| Formula | Space group | System | Functional | Remark | Mean electron effective mass [m_e] |
|---|---|---|---|---|---|
| InSc₂Y₂N₅ | C2/m, #12 | - | PBE | - | 0.36 |
| ZnHgS₂ | P3m1, #156 | - | PBEsol | - | 0.06 |
| Lu₂GeSiO₇ | Cm, #8 | - | PBE | - | 0.44 |
| AgCuAl2O4 | P-6m2 | - | PBE+D4 | - | 0.65 |
| HfSSe | Cm, #8 | isolated sheet, 1-layer slab | PBE | doubtful | 0.36 |
| AlScGaInO₆ | R3, #146 | - | PBE | - | 0.34 |
| Ga₁₂TeS₅Se₆ | P31m, #157 | - | PBE+D3(BJ) | - | 0.15 |
| Nb₂LiKO₆ | C2, #5 | - | PBEsol | doubtful | 2.76 |
| SnPbCs₂Br₂Cl₄ | I4/mmm, #139 | - | PBEsol | - | 0.14 |
| AlGa₃InAs₅ | Imm2, #44 | - | PBEsol | - | 0.03 |
| Al₂GaAsSb₂ | P3m1, #156 | - | r2SCAN | - | 0.07 |
| WMoTe4 | Cm | - | rev-vdW-DF2 | doubtful | 0.51 |
| LuTaO₄ (lutetium tantalate) | P2/c, #13 | - | PBE | doubtful | 1.58 |
| Mo₄SSe₇ | Cm, #8 | isolated sheet, 1-layer slab | r²SCAN+rVV10 | - | 0.51 |
| AlCsS₂ | C2/c, #15 | - | LDA | - | 0.30 |
| In3AlO6 | R3 | - | PBEsol | - | 0.21 |
| Al₃GaIn₂P₆ | Cm, #8 | - | PBE | doubtful | 0.33 |
| Ga₄InAlP₄As₂ | Cm, #8 | - | PBEsol | - | 0.09 |
| WCu₂S₂Se₂ | Cmm2, #35 | isolated sheet, 2 layers thick | PBEsol+U | - | 1.20 |
| Ga₂InAlO₆ | R3, #146 | - | WC | - | 0.25 |
| In₂SeS | P6₃mc, #186 | - | PBE+D3(BJ) | - | 0.11 |
| Al2InGaO6 | R3 | - | r2SCAN | - | 0.33 |
| CdLi₃Na₃Br₈ | C2/m, #12 | - | r²SCAN+D3(BJ) | - | 0.41 |
| Bi₂InTlF₈ | Cm, #8 | - | PBEsol | - | 0.83 |